First-principles data

Calculations on the (100) surface plane of AgNi2Zr2 [#127] (no spin) with r²SCAN yield a surface energy per unit area of 2.00 J/m2.

Calculations on the (100) surface plane of Ti7HfSr8O24 [#107] with r²SCAN yield a H adsorption energy at an anion site of 0.47 eV.

Calculations on a neutral vacancy in face-centered cubic Rh with r²SCAN yield a total magnetic moment difference (cell with one vacancy minus perfect cell) of 0.00 Bohr magnetons.

With r2SCAN+rVV10, we obtain for CdHgMg2S4 [#82] a shear elastic modulus of 17 GPa and a tensile modulus of 48 GPa.

Calculations on Nb3As [#86] with r²SCAN yield an E_f of -0.51 eV/atom.

Calculations on Hf4Sr3BaO12 [#123] with HSE yield a calculated band gap of 5.28 eV.

Calculations on In3AgSc4 [#229] with r²SCAN yield a shear elastic modulus of 28 GPa and a tensile modulus of 75 GPa.

Calculations on the (01-18) surface plane of NbZr3C2N2 [#166] with r²SCAN yield a surface energy per unit area of 1.53 J/m2.